Crystal  Symmetry  Case  Method  Result
Bi₂S₃Sb₂Te₃  C2/m  -  HSE06  calculated electronic band gap 0.50 eV
O₇Pb₃Zr₂  I4/mmm  12 GPa  r2SCAN  volumetric strain -6.771 %